When Sb_Si at the coincidence-site interface between C54 TiSi$_{2}$(001) and TiN(111) terminated by Ti (one solute in every 1.38 nm², 7:19 surface cells coincident, 4.2° twist, TiN lattice strained by -3.1% and -3.6%, axes ordered from a (shortest) to c (longest)) is calculated with RPBE (remark: not checked against measurements; an idealized interface, with no sites tried inside the TiN; the host has moments that may be an artifact; the interface was relaxed in a higher electronic state), the E$_{seg}$ at the most stable segregation site, relative to a substitutional site in bulk TiSi$_{2}$ (negative if bound) is -0.56 eV.

When substitutional Ru_Si at the coincidence-site interface of C54-structure TiSi$_{2}$(001) with a graphene bilayer (substituting on the most open Si site, one solute atom per 0.59 nm², matched at 1:4 surface cells, rotated by 0.1°, graphene strained by -2.8% and -3.4%, with a the shortest axis and c the longest) is calculated with r²SCAN+rVV10 (remark: not checked against measurements; an idealized interface, with no sites tried inside the graphene), the ΔE$_{seg}$ from a substitutional site in bulk TiSi$_{2}$ (negative = attractive) is -0.87 eV.

We ran r²SCAN on Mn-for-Si substitution at the (113) twin interface in TiSi$_{2}$ with the C54 structure (Si-site substitution at a distance of 2.1 Å from the boundary plane, 0.72 nm² per solute atom, lattice parameters ordered a < b < c) (remark: not checked against measurements) and found that its ΔE$_{seg}$ from a substitutional site in bulk TiSi$_{2}$ (negative = attractive) is -0.65 eV.